Simulation summary

β-gallium sesquioxide (space group #12), Zr$_\text{Ga}$–Be$_\text{Ga}$ center, charge 0, on the Ga site with 4 O at 1.84 to 1.87 Å and the Ga site with 6 O at 1.94 to 2.08 Å, atom: Be with 4 O at 1.62 to 1.74 Å, part of the defect by r²SCAN ΔSCF (remark: such values missed their lab check, which had only other elements) -> ΔE$_B$(Be 1s) relative to Be_Ga (q = -1) 0.51 eV